Calculated properties

* MgB2GeO6 [R-3], shear strain of +4.5% between the [1-100] and [0001] directions: TPSS orientationally averaged effective hole mass (harmonic average) 1.506 mₑ, strain energy Es 3.994 meV per atom, shearing stress 3.180 GPa
* Pb2Lu2O5 [P4/mmm]: HISS+SOC calculated E_gap 1.32 eV
* C20H14N4 [P-1], at 1.5 GPa: HSE06+D3 distance from carbon to the furthest atom in its first coordination sphere 1.433 Å, relative volume variation -9.841 %
* FePdNi [Imm2]: DFT (LDA) (remark: doubtful: it includes the strain energy of another functional's geometry) total-energy difference E − E_Amm2 -9.00 meV per atom